crystal & functional & remark & perpendicular height of the Y atom above the sheet's outermost atomic plane for q = -1 [Å] & Bader charge of the Y atom in charge state -1 [e] \\
\hline
yttrium adatom on a free-standing trigonal-prismatic (2H) MoTe$_2$ monolayer & HSE06 hybrid DFT & such sites, shapes and spins missed their lab check & 1.99 & 1.04 \\